Simulation summary

AM05 gives lead copper oxide (Pb2CuO3) in Immm, #71 (remark: doubtful: the cells may be in different spin or electronic states, so their differences needn't come from the stated change) a calculated band gap of 0.00 eV.
DFT-LDA predicts that a neutral Al interstitial in La3AgAl3Ge2 in P31m (27-atom cell, from the pure elements) (remark: doubtful: it includes the strain energy of another functional's geometry) has a formation energy of 1.86 eV.
r²SCAN predicts that aluminum indium gallium nitride (Al4In3GaN8) in Cm, #8 has an energy of mixing from AlGaN2 and AlInN2 in the P3m1 structure of 9.973 meV/atom.
r²SCAN predicts that the (11-20) surface of Zr6AlN in R-3 (8.4 Å film) has a work function of 3.54 eV.
vdW-DF3-opt2 predicts that the (100) surface of strontium lanthanum silver selenide (SrLaAgSe3) in P21/m, #11 (22.9 Å slab) has a calculated band gap of 1.11 eV.
HSE gives a neutral Nb-on-Ti antisite in Ti4Nb4Zn in I4/mmm (27-atom cell) a density of states within about 0.4 eV of the Fermi level of 0.953 states/eV per atom.
HSE predicts that a (10-10)-oriented film of intermetallic Sr2Pt3Zn6 (roughly 13 angstroms thick, using the ordered phase's crystallographic axes) has a density of states within about 0.2 eV of the Fermi level of 0.357 states/eV per atom.
WC gives intermetallic RbK2Bi(11-20) surface in P-6m2, #187 (6.2 Å slab) an electron affinity of 0.88 eV.
PET-OMat-S (machine-learned potential) predicts that a neutral Ga vacancy in Mg4Au3Ga in P4/mmm (32-atom cell, from the pure elements) has a formation energy of 0.52 eV.
vdW-DF2 gives the (001) surface of barium silver chromium telluride (BaAgCrTe3) in P21/m, #11 (9.5 Å slab) (remark: doubtful: it includes the strain energy of another functional's geometry) a surface energy of 0.23 J/m2.
r²SCAN+D3(BJ)-ATM predicts that intermetallic PdAu2Sn4(110) surface in C2/m, #12 (11.7 Å slab) has a work function of 4.37 eV.
r²SCAN predicts that In2CoNiSb2 in R3m has a density of states within about 0.2 eV of the Fermi level of 0.301 states/eV per atom.
r²SCAN predicts that Nb7B6S in P-1, #2 (dopants on mutually distant sites) has a shortest distance between the two S atoms of 3.897 Å.
r²SCAN gives hafnium niobium germanide (HfNb2Ge) in Cmcm, #63 a calculated band gap of 0.00 eV.
HSE predicts that a neutral vacancy on the Ge sublattice (VGe) (9-fold site) in lanthanum rhodium germanide (LaRh6Ge4) in P-6m2, #187 (periodic cell with 33 atoms) has a density of states within about 0.4 eV of the Fermi level of 0.375 states/eV per atom.
r²SCAN+rVV10 predicts that Ir at the Te position (IrTe) (6-fold site) in Te4O9 in R-3, #148 (1 out of 16) has a lattice constant a of 9.333 Å, a lattice constant c of 14.37 Å, a mean distance from the doped site to its 6 nearest neighbours of 1.922 Å and a change in volume per atom of -0.529 %.